Computed values

Gallium on the indium site in Ag₂InAlTe₄ in I4̄ (1 in 5) was studied in r²SCAN+rVV10, where its theoretical maximum bandgap in the neighbourhood of the Fermi energy equals 1.108 eV and its theoretical energy of the lowest unoccupied state relative to the highest occupied state equals 1.108 eV.
Within HSE06 hybrid DFT, sulfur on the germanium site in pyrite-type GeN₂ (1 in 8) is found to have a theoretical maximum bandgap in the neighbourhood of the Fermi energy of 2.318 eV and a theoretical energy of the lowest unoccupied state relative to the highest occupied state of 2.318 eV.
Within r2SCAN meta-GGA, chlorine on the tellurium site (site 5 of 7) in Cd₈SeTe₇ in R3m (14.3% Cl) is found to have a theoretical maximum bandgap in the neighbourhood of the Fermi energy of 0.271 eV and a theoretical energy of the lowest unoccupied state relative to the highest occupied state of 0.000 eV.
Within B3LYP, aluminum on the gallium site (site 8 of 8) in Ga₈As₇Sb in P3m1 (12.5% Al) is found to have a theoretical maximum bandgap in the neighbourhood of the Fermi energy of 0.568 eV and a theoretical energy of the lowest unoccupied state relative to the highest occupied state of 0.568 eV.
Ga substituting for Si (site 4 of 5) in GeSi7 in Pmma (1 in 28) was studied in HSE06 hybrid DFT, where its theoretical maximum bandgap in the neighbourhood of the Fermi energy equals 0.763 eV and its theoretical energy of the lowest unoccupied state relative to the highest occupied state equals 0.000 eV.
Lead on the indium site in In₂MnZr₂S₆ in C2/m (1 in 6) was studied in r2SCAN meta-GGA (remark: not the ground state), where its theoretical maximum bandgap in the neighbourhood of the Fermi energy equals 0.508 eV and its theoretical energy of the lowest unoccupied state relative to the highest occupied state equals 0.000 eV.
Within PBEsol+D3(BJ), B₆P₅As in Cm is found to have a theoretical maximum bandgap in the neighbourhood of the Fermi energy of 1.109 eV and a theoretical energy of the lowest unoccupied state relative to the highest occupied state of 1.109 eV.
Within HSE06 hybrid DFT, an atomically thin sheet of GeTe is found to have a theoretical maximum bandgap in the neighbourhood of the Fermi energy of 2.419 eV and a theoretical energy of the lowest unoccupied state relative to the highest occupied state of 2.419 eV.
Nickel on the gold site in La₃Au₃Bi₄ in I4̄3d (1 in 12) was studied in HSE06 hybrid DFT, where its theoretical maximum bandgap in the neighbourhood of the Fermi energy equals 0.611 eV and its theoretical energy of the lowest unoccupied state relative to the highest occupied state equals 0.000 eV.
Palladium on the rhodium site in AgRhF₄ in Cmmm (25% Pd) was studied in HSE06 hybrid DFT (remark: doubtful), where its theoretical maximum bandgap in the neighbourhood of the Fermi energy equals 1.022 eV.
Within HSE06 hybrid DFT, cobalt on the germanium site in thortveitite-type Sc₂Ge₂O₇ in C2/m (1 in 8) is found to have a theoretical maximum bandgap in the neighbourhood of the Fermi energy of 3.143 eV, a theoretical energy of the lowest unoccupied state relative to the highest occupied state of 3.143 eV, a net spin magnetic moment per cell of 5 μB and a largest on-site spin moment of 3.220 μB.
The neutral gadolinium vacancy (5-fold site) in Gd₂Cl₃ in C2/m (30-atom cell) was studied in CAM-B3LYP, where its theoretical maximum bandgap in the neighbourhood of the Fermi energy equals 3.078 eV, its theoretical energy of the lowest unoccupied state relative to the highest occupied state equals 3.078 eV, its net spin magnetic moment per cell equals 80 μB and its largest on-site spin moment equals 7.140 μB. In experiments on undoped Gd2Cl3 (C2/m), the band gap is 0.85 eV (electrical measurements).